DFT results

Compound  Case  Theory  Remark  Result
the reaction cyclo[C(CC)CHCHCHCHCH]* + O* → cyclo[C(CC)CCHCHCHCH]* + OH* on Ru(10-15)  -  rev-vdW-DF2  -  C–H distance in the transition state, breaking bond 1.47 angstrom; length of the forming H-O bond in the transition state 1.24 angstrom; magnitude of the TS imaginary frequency with the slab atoms held fixed 1578 cm⁻¹; net adsorbate charge at the transition state from Bader analysis -1.80 e; ZPE(TS) − ZPE(reactant state) -0.17 eV
reaction Ir(C2H4)2(acac)* + O* → Ir(CH3C(O)CC(CH3)O)(C2H4)2* + OH* on Ir(211)  acac: acetylacetonate  rev-vdW-DF2  -  C–H distance in the transition state, breaking bond 1.50 angstrom; length of the forming H-O bond in the transition state 1.14 angstrom; magnitude of the TS imaginary frequency with the slab atoms held fixed 957 cm⁻¹; net adsorbate charge at the transition state from Bader analysis -0.62 e; ZPE(TS) − ZPE(reactant state) -0.11 eV
loss of one H atom from adsorbed CH₂CHC(O)CHCC to the Rh(211) surface, leaving CHCHC(O)CHCC* and H*  -  rev-vdW-DF2  -  C–H distance in the transition state, breaking bond 1.67 angstrom; magnitude of the TS imaginary frequency with the slab atoms held fixed 776 cm⁻¹; net adsorbate charge at the transition state from Bader analysis -0.99 e; ZPE(TS) − ZPE(reactant state) -0.13 eV
loss of one H atom from adsorbed CH₃NCH₂ to the N/Ti-terminated TiN(100) surface, leaving CH₃NCH* and H*  -  rev-vdW-DF2  -  C–H distance in the transition state, breaking bond 1.83 angstrom; magnitude of the TS imaginary frequency with the slab atoms held fixed 450 cm⁻¹; net adsorbate charge at the transition state from Bader analysis -0.32 e; ZPE(TS) − ZPE(reactant state) -0.12 eV
loss of one H atom from adsorbed HCHO to the Al/Ni-terminated NiAl(110) surface, leaving HCO* and H*  -  rev-vdW-DF2  -  C–H distance in the transition state, breaking bond 1.73 angstrom; magnitude of the TS imaginary frequency with the slab atoms held fixed 667 cm⁻¹; net adsorbate charge at the transition state from Bader analysis -1.00 e; ZPE(TS) − ZPE(reactant state) -0.16 eV
reaction Mo(C6H6)2* → Mo(cyclo[CCHCHCHCHCH])(C6H6)* + H* on Si-terminated hexagonal MoSi2(10-11)  -  rev-vdW-DF2  -  C–H distance in the transition state, breaking bond 1.47 angstrom; magnitude of the TS imaginary frequency with the slab atoms held fixed 854 cm⁻¹; net adsorbate charge at the transition state from Bader analysis -0.10 e; ZPE(TS) − ZPE(reactant state) -0.18 eV
H loss from cyclo[C(CHCH₃)CHCH(O)CHCHCH]* to the surface, giving cyclo[C(CHCH₂)CHCH(O)CHCHCH]* + H*, on Mo(111)  -  rev-vdW-DF2  -  C–H distance in the transition state, breaking bond 1.52 angstrom; magnitude of the TS imaginary frequency with the slab atoms held fixed 864 cm⁻¹; net adsorbate charge at the transition state from Bader analysis -2.09 e; ZPE(TS) − ZPE(reactant state) -0.20 eV
loss of one H atom from adsorbed CH₃CH₂CH₂CH₃ to the Ni/Si-terminated NiSi(111) surface, leaving CH₃CH₂CH₂CH₂* and H*  -  rev-vdW-DF2  -  C–H distance in the transition state, breaking bond 1.43 angstrom; magnitude of the TS imaginary frequency with the slab atoms held fixed 1292 cm⁻¹; net adsorbate charge at the transition state from Bader analysis -0.28 e; ZPE(TS) − ZPE(reactant state) -0.17 eV
reaction Co(iPr-amd)2* → Co(CH3CH(CH3)NC(CH2)NCH(CH3)CH3)(iPr-amd)* + H* on Si-terminated CoSi2(111) precovered with 5.4 Cl per nm²  1.49 nm² cell, iPr-amd: N,N'-diisopropylacetamidinate  rev-vdW-DF2  -  C–H distance in the transition state, breaking bond 1.59 angstrom; magnitude of the TS imaginary frequency with the slab atoms held fixed 1284 cm⁻¹; net adsorbate charge at the transition state from Bader analysis 0.16 e; ZPE(TS) − ZPE(reactant state) -0.16 eV
reaction Co(EtCp)* → Co(cyclo[C(CHCH3)CHCHCHCH])* + H* on Co(0001)  -  rev-vdW-DF2  the barrier may be too low, as DFT didn't follow the whole path  C–H distance in the transition state, breaking bond 1.57 angstrom; magnitude of the TS imaginary frequency with the slab atoms held fixed 807 cm⁻¹; net adsorbate charge at the transition state from Bader analysis -0.44 e; ZPE(TS) − ZPE(reactant state) -0.21 eV
reaction Ni(iPr-amd)2* → Ni(CH3CH(CH3)NC(CH2)NCH(CH3)CH3)(iPr-amd)* + H* on Si-terminated NiSi2(111)  iPr-amd: N,N'-diisopropylacetamidinate  rev-vdW-DF2  -  C–H distance in the transition state, breaking bond 1.72 angstrom; magnitude of the TS imaginary frequency with the slab atoms held fixed 583 cm⁻¹; net adsorbate charge at the transition state from Bader analysis -1.17 e; ZPE(TS) − ZPE(reactant state) -0.18 eV
N(CH₃)₂(ads) → CH₃NCH₂(ads) + H(ads) on ε-TaN(101̄1) (N termination)  -  rev-vdW-DF2  -  C–H distance in the transition state, breaking bond 1.78 angstrom; magnitude of the TS imaginary frequency with the slab atoms held fixed 267 cm⁻¹; net adsorbate charge at the transition state from Bader analysis -0.63 e; ZPE(TS) − ZPE(reactant state) -0.15 eV
the reaction CH2CN* + O* → CHCN* + OH* on W(110)  -  rev-vdW-DF2  -  C–H distance in the transition state, breaking bond 1.61 angstrom; length of the forming H-O bond in the transition state 1.10 angstrom; magnitude of the TS imaginary frequency with the slab atoms held fixed 536 cm⁻¹; net adsorbate charge at the transition state from Bader analysis -2.28 e; ZPE(TS) − ZPE(reactant state) -0.13 eV
loss of one H atom from adsorbed CHCHCHCHCHO to the Ni(111) surface, leaving CCHCHCHCHO* and H*  -  rev-vdW-DF2  -  C–H distance in the transition state, breaking bond 1.71 angstrom; magnitude of the TS imaginary frequency with the slab atoms held fixed 793 cm⁻¹; net adsorbate charge at the transition state from Bader analysis -0.96 e; ZPE(TS) − ZPE(reactant state) -0.14 eV
CH₃N(CH₂)CHCHN(CH₂)CH₃* ⟶ CH₃N(CH₂)CHCN(CH₂)CH₃* + H* at the Ni-terminated (100) facet of δ-phase Ni₂Si (lattice constants b < a < c)  -  rev-vdW-DF2  -  C–H distance in the transition state, breaking bond 1.75 angstrom; magnitude of the TS imaginary frequency with the slab atoms held fixed 674 cm⁻¹; net adsorbate charge at the transition state from Bader analysis -0.26 e; ZPE(TS) − ZPE(reactant state) -0.19 eV
reaction cyclo[CH2CH2CH2CH2CH]* → cyclo[CH2CH2CH2CHCH]* + H* on Si-terminated HfSi(210) (axes b < c < a)  -  rev-vdW-DF2  -  C–H distance in the transition state, breaking bond 1.60 angstrom; magnitude of the TS imaginary frequency with the slab atoms held fixed 759 cm⁻¹; net adsorbate charge at the transition state from Bader analysis -0.53 e; ZPE(TS) − ZPE(reactant state) -0.16 eV
reaction Ti(Cp)* → Ti(cyclo[CCHCHCHCH])* + H* on Al-terminated Al3Ti(110)  -  rev-vdW-DF2  -  C–H distance in the transition state, breaking bond 1.62 angstrom; magnitude of the TS imaginary frequency with the slab atoms held fixed 1203 cm⁻¹; net adsorbate charge at the transition state from Bader analysis -0.53 e; ZPE(TS) − ZPE(reactant state) -0.20 eV
reaction CH₂C(O)CHNCH₂O* + O* → CH₂C(O)CHNCHO* + OH* on the Cu(111) surface  -  rev-vdW-DF2  -  C–H distance in the transition state, breaking bond 1.35 angstrom; length of the forming H-O bond in the transition state 1.26 angstrom; magnitude of the TS imaginary frequency with the slab atoms held fixed 1489 cm⁻¹; net adsorbate charge at the transition state from Bader analysis -1.89 e; ZPE(TS) − ZPE(reactant state) -0.17 eV
CH₃CH(CH₃)CH₃(a) → CH₃CH(CH₂)CH₃(a) + H(a) on the Al-terminated (001) face of θ-CuAl₂  -  rev-vdW-DF2  -  C–H distance in the transition state, breaking bond 1.54 angstrom; magnitude of the TS imaginary frequency with the slab atoms held fixed 1345 cm⁻¹; net adsorbate charge at the transition state from Bader analysis -0.91 e; ZPE(TS) − ZPE(reactant state) -0.16 eV
the reaction CH3CCHCCH2* → CH2CCHCCH2* + H* on Si-terminated PtSi(011) (axes b < a < c)  -  rev-vdW-DF2  -  C–H distance in the transition state, breaking bond 1.83 angstrom; magnitude of the TS imaginary frequency with the slab atoms held fixed 988 cm⁻¹; net adsorbate charge at the transition state from Bader analysis -1.58 e; ZPE(TS) − ZPE(reactant state) -0.19 eV
loss of one H atom from adsorbed CH₃CHCH₂ to the Co/Si-terminated CoSi(100) surface, leaving CH₃CHCH* and H*  -  rev-vdW-DF2  -  C–H distance in the transition state, breaking bond 1.42 angstrom; magnitude of the TS imaginary frequency with the slab atoms held fixed 474 cm⁻¹; net adsorbate charge at the transition state from Bader analysis -0.74 e; ZPE(TS) − ZPE(reactant state) -0.14 eV
surface reaction CH₂CCHC(CH₂)O(ads) → CH₂C(O)CHCCH(ads) + H(ads) on ScSi(010) with mixed Sc/Si termination (c < a < b)  -  rev-vdW-DF2  -  C–H distance in the transition state, breaking bond 1.57 angstrom; magnitude of the TS imaginary frequency with the slab atoms held fixed 953 cm⁻¹; net adsorbate charge at the transition state from Bader analysis -2.99 e; ZPE(TS) − ZPE(reactant state) -0.14 eV
reaction TiCpCl3* → Ti(cyclo[CCHCHCHCH])Cl3* + H* on Al-terminated γ-TiAl(110)  -  rev-vdW-DF2  -  C–H distance in the transition state, breaking bond 1.50 angstrom; magnitude of the TS imaginary frequency with the slab atoms held fixed 921 cm⁻¹; net adsorbate charge at the transition state from Bader analysis -1.98 e; ZPE(TS) − ZPE(reactant state) -0.22 eV
the reaction cyclo[CCHCHCHCHCH]* → cyclo[CCCHCHCHCH]* + H* on Al-terminated RuAl(100)  -  rev-vdW-DF2  -  C–H distance in the transition state, breaking bond 1.46 angstrom; magnitude of the TS imaginary frequency with the slab atoms held fixed 1234 cm⁻¹; net adsorbate charge at the transition state from Bader analysis -1.41 e; ZPE(TS) − ZPE(reactant state) -0.18 eV
loss of one H atom from adsorbed CHNH₂ to the Al/Rh-terminated RhAl(110) surface, leaving CNH₂* and H*  -  rev-vdW-DF2  -  C–H distance in the transition state, breaking bond 1.45 angstrom; magnitude of the TS imaginary frequency with the slab atoms held fixed 627 cm⁻¹; net adsorbate charge at the transition state from Bader analysis -0.19 e; ZPE(TS) − ZPE(reactant state) -0.16 eV
loss of one H atom from adsorbed CH₃CNCH₃ to the Al/Sc-terminated Al₃Sc(111) surface, leaving CH₃NCCH₂* and H*  -  rev-vdW-DF2  -  C–H distance in the transition state, breaking bond 1.57 angstrom; magnitude of the TS imaginary frequency with the slab atoms held fixed 1069 cm⁻¹; net adsorbate charge at the transition state from Bader analysis -1.94 e; ZPE(TS) − ZPE(reactant state) -0.16 eV